Computed values

We ran vdW-DF-cx on lacunar spinel GaNb$_4$S$_8$ and found that its spin moment of Nb is 0.00 μB. When A15 Nb3Al (Pm-3n) is calculated with hybrid DFT (HSE06), the spin moment of Nb is 0.00 μB. We ran HSE06+D3 on cubic intermetallic Nb$_3$Au (Pm-3n) and found that its spin moment of Nb is 0.24 μB. We ran BEEF-vdW on half-Heusler NbFeSb and found that its spin moment of Nb is 0.00 μB and its spin moment of Fe is 0.00 μB. When cubic Laves phase NbCr$_2$ is calculated with hybrid DFT (HSE06), the spin moment of Nb is 0.03 μB and the spin moment of Cr is 0.11 μB. We ran LAK on C14 Laves phase NbFe$_2$ (P6$_3$/mmc) and found that its spin moment of Nb is 0.18 μB and its spin moment of Fe is 2.94 μB. When NbMn2 (P63/mmc) is calculated with DFT (LDA), the spin moment of Nb is 0.00 μB and the spin moment of Mn is 0.00 μB.